Computed values

When the reaction O-Sb(OEt)2* + Se(SiMe3)2 → O-Sb(OEt)(Se(SiMe3))* + SiMe3(OEt) (ligand swap with a co-reactant; following O-H* + Sb(OEt)3 → O-Sb(OEt)2* + EtOH; the grafted Sb is bonded to one O of the surface) on α-cristobalite SiO$_2$(101) with single silanols (one OH per surface Si) at 4.9 per nm² (1.63 nm² cell) is calculated with r2SCAN+rVV10, the ZPE contribution to the surface reaction barrier E$_a$, referenced to the adsorbed reactant is -0.01 eV, the ZPE contribution to the saddle-point energy relative to the separated reactants is -0.01 eV, the zero-point vibrational contribution to ΔE$_{ads}$ in the pre-reaction state is 0.00 eV and the ΔE$_{ZPE}$ of the overall reaction, from separated reactants to separated products is 0.01 eV. When the etch step Cl(g) → Cl (on its neighbour Si), with none of the surface's bonds parted (the first reaction of Cl• near the Si-Si back bond of (*O)(*Si)(*SiCl)SiCl; O inserted in one of its back bonds) on Si(100)-(2×1), with one Cl on each dimer atom (1.18 nm² cell) is calculated with r2SCAN+rVV10 (remark: its electronic state is in doubt; the etchant has already bound at the start; the path was followed in a higher electronic state; the saddle may be that of another motion), the ΔZPE from the path's initial state to the transition state is -0.03 eV. When the etch step (*Ge)SiBr3 + H2O(g) → *GeH + SiBr3(OH)(g) (H2O breaking the last Si-Ge back bond) on Ge(111), with one H on each top Ge atom (1.25 nm² cell) is calculated with r2SCAN+rVV10, the zero-point contribution to the activation barrier measured from the adsorbed reactant is -0.02 eV, the vibrational zero-point correction to the saddle-point energy relative to the infinitely separated reactants is 0.01 eV, the vibrational zero-point correction to ΔE$_{ads}$ of the unreacted molecule is 0.03 eV and the ZPE contribution to the overall reaction energy (reactants and products both separated) is -0.02 eV.